Crystal	Space group	System	Functional	Remark	Result	measured
potassium aluminum molybdenum oxide (KAlMo2O8)	P-3m1, No. 164	(10-10)-oriented surface, 9.7 Å film	WC	doubtful: it includes the strain energy of another functional's geometry	γ_surf 2.07 J/m²	-
Ni-Pt compound NiPt	R-3m, No. 166	(11-20)-oriented surface, 6.7 Å film	revPBE	-	net magnetic moment μ 0.56 Bohr magnetons per atom	-
BiNbO4	Pnna	Cl substituting for O (2-fold site), 1 in 32	PBE	-	net μ_spin per cell 1 Bohr magnetons; largest on-site spin moment 0.172 Bohr magnetons	-
Ta3Te4S2	-	atomically thin sheet	PBE	doubtful: it includes the strain energy of another functional's geometry	enthalpy of formation -0.53 eV/atom	-
indium telluride (InTe)	R3m, No. 160	atomically thin sheet, 1 layer	revPBE+D3(BJ)	-	CBM depth below vacuum 3.66 eV	-
skutterudite LaOs4P12	-	phosphorus-site tellurium, 1 in 24	PBE	doubtful: it includes the strain energy of another functional's geometry	energy of substitution 1.23 eV	-
γ-Sn3N4	-	neutral missing tin atom (4-fold site), 28-atom cell	PBE	-	net μ_spin per cell 4.001 Bohr magnetons; largest on-site spin moment 0.526 Bohr magnetons	-
cobalt nickel silicide (CoNiSi4)	P4/mmm, No. 123	-	PBE	doubtful: it includes the strain energy of another functional's geometry	enthalpy of formation -0.43 eV/atom	-
mercury zinc telluride (HgZnTe2)	P3m1, No. 156	(11-20)-oriented surface, 4.5 Å film	HSEsol	-	calculated smallest direct gap 2.717 eV	-
zirconium titanium silicide (ZrTiSi4)	Amm2, No. 38	neutral missing silicon atom (site 4 of 4), 30-atom cell	PBEsol	-	D(E) averaged from about 0.4 eV below to about 0.4 eV above EF 0.298 states/eV per atom	-
Ca3Cu2O4Cl2(101)	I4/mmm, No. 139	11.5 Å film	PBEsol	-	work function φ 5.04 eV	-
cadmium mercury selenide (CdHgSe2)	Pmn2_1, No. 31	mercury-site aluminum, 25% Al	PBE	-	calculated E_gap (HOMO-LUMO) 0.000 eV	-
macedonite (PbTiO3)	-	-	PBEsol	-	one-third of the trace of the high-frequency dielectric tensor 7.195; long-wavelength index of refraction (isotropic average) 2.682	electronic permittivity 7 (300 K), refractive index 2.75 (tetragonal, at 589 nm)
Mn2FeSi	Fm-3m	-	TPSS	not the ground state	D(E) averaged from about 0.4 eV below to about 0.4 eV above EF 0.865 states/eV per atom; electron spin polarization in an energy window around EF 23.68 %; largest on-site spin moment 2.040 Bohr magnetons	-
SnHgSeTe	R3m	sheet, 4 layers	PBEsol+D3	-	D(E) averaged from about 0.2 eV below to about 0.2 eV above EF 0.171 states/eV per atom	-
Ta2W4CN5	Cm, No. 8	-	PET-OMat-S (machine-learned potential)	-	Voigt–Reuss–Hill shear modulus 186.1 GPa; E_Hill 475.5 GPa; ω_max(Γ) of the simulation cell 663.3 cm^-1; enthalpy of mixing ΔH_mix from the Amm2 end members TaW2N3 and TaW2C3 -19.95 meV per atom; Poisson's ratio (Hill) 0.278; aggregate compressional wave velocity VP 6.271 km s⁻¹	-